Computed values

* intergranular diffusion of S along the Σ5 (310)[001] symmetrical tilt boundary in fcc Ir: RPBE (remark: the same calculation in r2SCAN missed its lab check) sulfur interstitial or interstitialcy migration barrier in the [001] direction 1.23 eV, sulfur interstitial or interstitialcy migration barrier in the [1-30] direction 1.20 eV